In2Pd3CoSe6 (space group P-3m1) | r2SCAN | magnitude of e²qQ/h at the In site: 113 MHz | maximum indium nuclear quadrupole resonance (NQR) frequency: 18.9 MHz | electric field gradient Vzz at Se: 5.75 ×10²¹ V/m² | asymmetry parameter η of the Se EFG tensor: 0.96
Al2Rb2P2O (space group C2/m) | r2SCAN | magnitude of e²qQ/h at the Al site: 4.87 MHz | maximum aluminum nuclear quadrupole resonance (NQR) frequency: 1.40 MHz | electric field gradient Vzz at P: -1.65 ×10²¹ V/m² | asymmetry parameter η of the P EFG tensor: 0.89 | electric field gradient Vzz at O: 4.75 ×10²¹ V/m² | asymmetry parameter η of the O EFG tensor: 0.43
Sn3Pd2RhY3 (space group P-62m) | r2SCAN | magnitude of e²qQ/h at the Pd site: 235 MHz | maximum palladium nuclear quadrupole resonance (NQR) frequency: 70.6 MHz | electric field gradient Vzz at Sn: -4.85 ×10²¹ V/m² | asymmetry parameter η of the Sn EFG tensor: 0.07
ScNi2In (space group P63/mmc) | r2SCAN | magnitude of e²qQ/h at the Ni site: 11.5 MHz | maximum nickel nuclear quadrupole resonance (NQR) frequency: 5.74 MHz | electric field gradient Vzz at In: 19.2 ×10²¹ V/m² | asymmetry parameter η of the In EFG tensor: 0.00 | magnitude of e²qQ/h at the In site: 358 MHz | maximum indium nuclear quadrupole resonance (NQR) frequency: 59.7 MHz
TiGa2MgO6 (space group R3) | r2SCAN | magnitude of e²qQ/h at the Ti site: 15.5 MHz | maximum titanium nuclear quadrupole resonance (NQR) frequency: 3.32 MHz
Ga2Cu2MgLa (space group P-3m1) | r2SCAN | magnitude of e²qQ/h at the Mg site: 0.832 MHz | maximum magnesium nuclear quadrupole resonance (NQR) frequency: 0.250 MHz | electric field gradient Vzz at Cu: 0.99 ×10²¹ V/m² | asymmetry parameter η of the Cu EFG tensor: 0.00 | magnitude of e²qQ/h at the Cu site: 5.29 MHz | maximum copper nuclear quadrupole resonance (NQR) frequency: 2.65 MHz
MgLa2CSb (space group P4/mmm) | r2SCAN | magnitude of e²qQ/h at the Sb site: 167 MHz | maximum antimony nuclear quadrupole resonance (NQR) frequency: 50.0 MHz
TiCs2I2Br4 (space group I4/mmm) | r²SCAN+rVV10 | magnitude of e²qQ/h at the Ti site: 10.3 MHz | maximum titanium nuclear quadrupole resonance (NQR) frequency: 2.22 MHz | electric field gradient Vzz at I: 31.1 ×10²¹ V/m² | asymmetry parameter η of the I EFG tensor: 0.00 | magnitude of e²qQ/h at the I site: 518 MHz | maximum iodine nuclear quadrupole resonance (NQR) frequency: 155 MHz
NbBaRbS4 (space group P21/m) | r²SCAN+rVV10 | magnitude of e²qQ/h at the Ba site: 31.7 MHz | maximum barium nuclear quadrupole resonance (NQR) frequency: 18.0 MHz | electric field gradient Vzz at Nb: -4.03 ×10²¹ V/m² | asymmetry parameter η of the Nb EFG tensor: 0.23 | magnitude of e²qQ/h at the Nb site: 31.2 MHz | maximum niobium nuclear quadrupole resonance (NQR) frequency: 5.17 MHz
PdNiGe2 (space group P21/m) | r2SCAN | magnitude of e²qQ/h at the Pd site: 51.0 MHz | maximum palladium nuclear quadrupole resonance (NQR) frequency: 15.2 MHz
ordered Rb2.5Li0.5Sb (space group P63/mmc) | r²SCAN+rVV10 | magnitude of e²qQ/h at the Sb site: 18.4 MHz | maximum antimony nuclear quadrupole resonance (NQR) frequency: 5.53 MHz
NaLi2CuF6 (space group R3) | r2SCAN | magnitude of e²qQ/h at the Cu site: 0.891 MHz | maximum copper nuclear quadrupole resonance (NQR) frequency: 0.446 MHz
C14H13CuN3OS (space group P-1) | r²SCAN+rVV10 | magnitude of e²qQ/h at the O site: 7.31 MHz | maximum oxygen nuclear quadrupole resonance (NQR) frequency: 2.08 MHz | electric field gradient Vzz at S: 20.1 ×10²¹ V/m² | asymmetry parameter η of the S EFG tensor: 0.11 | magnitude of e²qQ/h at the S site: 33.7 MHz | maximum sulfur nuclear quadrupole resonance (NQR) frequency: 16.9 MHz
Zn2CuZr (space group Cmcm) | r2SCAN | magnitude of e²qQ/h at the Cu site: 4.73 MHz | maximum copper nuclear quadrupole resonance (NQR) frequency: 2.69 MHz | electric field gradient Vzz at Zn: 2.54 ×10²¹ V/m² | asymmetry parameter η of the Zn EFG tensor: 0.29 | magnitude of e²qQ/h at the Zn site: 7.50 MHz | maximum zinc nuclear quadrupole resonance (NQR) frequency: 2.21 MHz
BaYb2NiO5 (space group Immm) | r²SCAN+U | magnitude of e²qQ/h at the Ni site: 50.5 MHz | maximum nickel nuclear quadrupole resonance (NQR) frequency: 25.2 MHz
Ga2ZnCu2Pt2 (space group C2/m) | r2SCAN | magnitude of e²qQ/h at the Zn site: 12.7 MHz | maximum zinc nuclear quadrupole resonance (NQR) frequency: 3.52 MHz | electric field gradient Vzz at Ga: 5.91 ×10²¹ V/m² | asymmetry parameter η of the Ga EFG tensor: 0.26 | magnitude of e²qQ/h at the Ga site: 24.4 MHz | maximum gallium nuclear quadrupole resonance (NQR) frequency: 12.3 MHz
ordered Ba0.5Sr0.5ZnOSe (space group P3m1) | r2SCAN | magnitude of e²qQ/h at the Sr site: 72.3 MHz | maximum strontium nuclear quadrupole resonance (NQR) frequency: 12.1 MHz
gallosilicate bromide sodalite (Ga3Na4Si3O12Br) | r2SCAN | magnitude of e²qQ/h at the Ga site: 4.09 MHz | maximum gallium nuclear quadrupole resonance (NQR) frequency: 2.04 MHz | electric field gradient Vzz at Si: 0.34 ×10²¹ V/m² | asymmetry parameter η of the Si EFG tensor: 0.00 | electric field gradient Vzz at O: 7.86 ×10²¹ V/m² | asymmetry parameter η of the O EFG tensor: 0.42
C14H8CuN6O2 (space group P-1) | r²SCAN+rVV10 | magnitude of e²qQ/h at the O site: 12.4 MHz | maximum oxygen nuclear quadrupole resonance (NQR) frequency: 3.32 MHz
V2Ta2TiB6 (space group Cmmm) | r2SCAN | magnitude of e²qQ/h at the Ta site: 465 MHz | maximum tantalum nuclear quadrupole resonance (NQR) frequency: 99.7 MHz | electric field gradient Vzz at V: 1.49 ×10²¹ V/m² | asymmetry parameter η of the V EFG tensor: 0.32 | magnitude of e²qQ/h at the V site: 1.88 MHz | maximum vanadium nuclear quadrupole resonance (NQR) frequency: 0.398 MHz
AlCuSrSe3 (space group P21/m) | r2SCAN | magnitude of e²qQ/h at the Cu site: 7.00 MHz | maximum copper nuclear quadrupole resonance (NQR) frequency: 3.61 MHz | electric field gradient Vzz at Al: -1.50 ×10²¹ V/m² | asymmetry parameter η of the Al EFG tensor: 0.24 | magnitude of e²qQ/h at the Al site: 5.33 MHz | maximum aluminum nuclear quadrupole resonance (NQR) frequency: 1.58 MHz
Sc5HfZr2 (space group Pbam) | r2SCAN | magnitude of e²qQ/h at the Zr site: 8.41 MHz | maximum zirconium nuclear quadrupole resonance (NQR) frequency: 2.51 MHz
ZrCoZn2 (space group Cmcm) | r2SCAN | magnitude of e²qQ/h at the Co site: 37.9 MHz | maximum cobalt nuclear quadrupole resonance (NQR) frequency: 8.07 MHz | electric field gradient Vzz at Zn: 3.38 ×10²¹ V/m² | asymmetry parameter η of the Zn EFG tensor: 0.97 | magnitude of e²qQ/h at the Zn site: 9.97 MHz | maximum zinc nuclear quadrupole resonance (NQR) frequency: 2.65 MHz
IrNi2Sr2 (space group C2/c) | r2SCAN | magnitude of e²qQ/h at the Ni site: 13.0 MHz | maximum nickel nuclear quadrupole resonance (NQR) frequency: 7.04 MHz